First-principles data

Within r²SCAN+D3(BJ), AlIn2P2Sb (space group P3m1) (keeping the In2AlAs2Sb lattice) (remark: doubtful) is found to have a mean density of states in a window of roughly ±0.2 eV centred on EF of 0.024 states/eV per atom.
Sn4C3Ge (space group P3m1) ((11-20) in-plane biaxial strain of +0.75%) was studied in PW91, where its mean density of states in a window of roughly ±0.2 eV centred on EF equals 0.253 states/eV per atom, its energy relative to the unstrained structure equals 0.940 meV/atom and its avg. in-plane stress (+ = tension) equals 1.103 GPa.
Pd2Ge (space group P63/mmc) (under an applied pressure of 4.5 GPa) was studied in DFT-r2SCAN, where its mean density of states in a window of roughly ±0.2 eV centred on EF equals 0.460 states/eV per atom.
ordered Si0.5Ge0.3Sn0.2 (space group R3m) was studied in DFT-PBE, where its mean density of states in a window of roughly ±0.2 eV centred on EF equals 0.060 states/eV per atom.
Within DFT-PBE, RuNi (space group R-3m) (+1% biaxial strain in the (0001) plane) is found to have a mean density of states in a window of roughly ±0.2 eV centred on EF of 1.431 states/eV per atom, an energy relative to the unstrained structure of 3.979 meV/atom and an avg. in-plane stress (+ = tension) of 5.213 GPa.
Within revPBE, AuCd (space group P-6m2) is found to have a mean density of states in a window of roughly ±0.2 eV centred on EF of 0.321 states/eV per atom, a shear modulus (VRH average) of 21.19 GPa, a modulus of elasticity (Hill average) of 58.66 GPa, a second-order elastic constant C11 of 91.57 GPa, a second-order elastic constant C12 of 69.34 GPa and a second-order elastic constant C13 of 79.95 GPa.
Within r²SCAN+rVV10, ordered W0.5Mo0.5N (space group P3m1) is found to have a mean density of states in a window of roughly ±0.2 eV centred on EF of 0.616 states/eV per atom.
zinc-blende manganese mononitride (+2% (110) biaxial strain, out-of-plane dimension fixed) was studied in DFT-PBEsol (remark: doubtful), where its mean density of states in a window of roughly ±0.2 eV centred on EF equals 0.671 states/eV per atom.
PtCu3As2 (space group P-4m2) (+3% shear strain between [001] and [110]) was studied in DFT (LDA), where its mean density of states in a window of roughly ±0.2 eV centred on EF equals 0.379 states/eV per atom and its energy relative to the unstrained structure equals 0.459 meV/atom.
InCuOS (space group R3m) was studied in DFT-r2SCAN, where its mean density of states in a window of roughly ±0.2 eV centred on EF equals 0.205 states/eV per atom and its ⟨vF⟩ equals 3.195 10⁵ m/s.
Pt3In3BC (space group Amm2) was studied in DFT-PBE, where its mean density of states in a window of roughly ±0.2 eV centred on EF equals 0.429 states/eV per atom.
Within DFT-PBEsol, Zn5Sc (space group P6/mmm) is found to have a mean density of states in a window of roughly ±0.2 eV centred on EF of 0.384 states/eV per atom.